Crystal  Space group  Functional  Highest vibration at Γ, without the longitudinal shift [cm⁻¹]  Lowest optical vibration [cm⁻¹]  Frequency of La in step with its own copies [cm⁻¹]
LaIr2Si2  I4/mmm, No. 139  r2SCAN meta-GGA  407  115  115